Q: What does r2SCAN+rVV10 give for Be1 Mg1 Se2 in P3m1, no. 156?
A: The crystal density is 4.05 g/cm^3, the energy relative to competing phases is 160 meV/atom and the cohesive energy is 3.83 eV per atom.

Task: estimate the DFT-r2SCAN result for N7 Zr8 in Fm$\bar{3}$m, no. 225.
Answer: shear modulus μ 125 GPa and E-modulus 320 GPa

Task: estimate the DFT-HSE06 result for Ga1 O4 V1 in Cmcm, no. 63 (temperature: 300).
Answer: phonon thermal conductivity along c at 300 K from Boltzmann transport calculations with the HSE06 hybrid functional 8.82 W/(m K)

Task: estimate the DFT-r2SCAN result for the (010) surface of Ag2Ge2Sb2Se5S in Pc.
Answer: ionisation energy 5.41 eV

Q: What does DFT-HSE06 give for Ag1 Cs1 Te1 in P6$_3$/mmc, no. 194?
A: The theoretical E$_g$ (direct) is 1.46 eV and the theoretical band-gap energy (incl. SOC) is 1.26 eV.

Task: estimate the DFT-r2SCAN result for Cr4 Ni1 Te4 in P$\bar{4}$3m, no. 215.
Answer: magnetic moment per atom 1.77 μ_B/atom

Task: estimate the DFT-r2SCAN result for Ca1 Ga4 I8 Sr1 in I$\bar{4}$, no. 82.
Answer: atomic volume 37.2 Å^3/atom

Q: What does DFT-r2SCAN give for Br1 Ca1 Sb1 Zn1 in P$\bar{3}$m1, no. 164?
A: The crystal density is 4.39 g/cm^3, the energy relative to competing phases is 10 meV/atom and the cohesive energy is 3.07 eV per atom.

Q: What does DFT-r2SCAN give for Co7 Mn1 in Fm$\bar{3}$m, no. 225?
A: The E$_{form}$ is 0.00 eV per atom.

Task: estimate the anisotropic Eliashberg theory in r2SCAN result for YB in P63/mmc (spin-orbit: if heavy).
Answer: anisotropic Eliashberg Tc with the r2SCAN functional (incl. SOC correction, if any) 6.0 K

Task: estimate the DFT-HSE06 result for MgZrTe2 in P63/mmc.
Answer: theoretical band gap 0.00 eV

Q: What does DFT-r2SCAN give for 2H delafossite CuAlO$_2$ (temperature: 300)?
A: The lattice thermal conductivity along the most conductive direction at 300 K (BTE, r2SCAN) is 79.32 W/(m K), the isotope-pure κ$_{ph}$ at T = 300 K, averaged over directions (BTE, r2SCAN) is 64.68 W/(m K), the four-phonon scattering rate of heat-carrying phonons normalized to their total rate at 300 K (Boltzmann equation, r2SCAN functional) is 7.3 %, the Λ$_{50}$ at 300 K (phonon BTE, r2SCAN) is 75.5 nm, the lattice contribution to the thermal conductivity along a at 300 K (Boltzmann transport, r2SCAN functional) is 55.82 W/(m K) and the phonon thermal conductivity along b at 300 K from r²SCAN Boltzmann transport calculations is 55.82 W/(m K).
As measured, CuAlO2 (delafossite, R-3m) has a thermal conductivity of 3.5 W/(m K) (298 K).

Task: estimate the DFT-r2SCAN result for Tl2Te2O7 in Imma.
Answer: atomic volume 14.7 Å^3/atom

Task: estimate the HSE06+D3 result for C10H17 in P-1.
Answer: theoretical band gap 3.72 eV

Q: What does r2SCAN, with independent particles give for O1 Ta3 in R$\bar{3}$c, no. 167?
A: The extinction coefficient k of the film at 248 nm is 2.60 and the index of refraction of the film at 248 nm is 2.10.

Q: What does r2SCAN+rVV10 give for Ge3Se2S in P21/m?
A: The shear modulus μ is 19 GPa and the E-modulus is 46 GPa.

Task: estimate the r2SCAN+rVV10 result for Au1 In2 Li1 in Fm$\bar{3}$m, no. 225.
Answer: crystal density 9.42 g/cm^3, energy relative to competing phases 76 meV/atom, cohesive energy 2.99 eV per atom and DOS at the Fermi level 0.25 per eV per atom

Q: What does DFT-HSE06 give for LiCa3Mg5P5S in P3m1?
A: The atomic volume is 21.1 Å^3/atom.

Q: What does DFT-r2SCAN give for the (101) surface of Fe5RuBe4Si6 in I4/mmm (no spin)?
A: The vacuum work function is 4.74 eV.

Q: What does r2SCAN+U give for Be11 Cr1 O12 in P4$_2$/mmc, no. 131?
A: The crystal density is 3.30 g/cm^3 and the energy relative to competing phases is 28 meV/atom.

Task: estimate the r2SCAN+rVV10 result for As1 B3 Se2 in P$\bar{3}$m1, no. 164.
Answer: bulk modulus 59 GPa

Q: What does r2SCAN+U+rVV10 give for β-V2O5 in P21/m (temperature: 300)?
A: The phonon thermal conductivity κ$_{ph}$ in the direction where it is highest, from the Boltzmann equation with r2SCAN+U at 300 K is 11.91 W/(m K), the average lattice thermal conductivity of the isotopically pure crystal at 300 K (BTE, r2SCAN+U) is 6.87 W/(m K), the 4-phonon to total scattering rate ratio τ$_{4ph}$⁻¹/τ$_{tot}$⁻¹ for heat-carrying modes (phonon BTE, r2SCAN+U, 300 K) is 7.3 %, the phonon mean free path at 50% cumulative lattice thermal conductivity at 300 K (BTE, r2SCAN+U) is 19.6 nm, the lattice thermal conductivity along the a axis at 300 K from the Boltzmann transport equation with r2SCAN+U is 2.02 W/(m K) and the lattice contribution to the thermal conductivity along b at 300 K (Peierls–Boltzmann equation, r2SCAN with a Hubbard U correction) is 11.91 W/(m K).
Measurements on V2O5 (Pmmn) find a thermal conductivity of 4.4 W/(m K) (298 K).

Q: What does DFT-r2SCAN give for B4 Fe1 Ta2 W2 in C2/m, no. 12?
A: The E$_{form}$ is -0.58 eV per atom.

Q: What does r2SCAN+rVV10 give for Pb3 S15 Sb8 in C2/c, no. 15?
A: The crystal density is 5.11 g/cm^3, the energy relative to competing phases is -1 meV/atom and the cohesive energy is 3.40 eV per atom.
When Pb3 S15 Sb8 (C2/c) is measured, the density is 5.23 g/cm³ (fuloppite, given as specific gravity).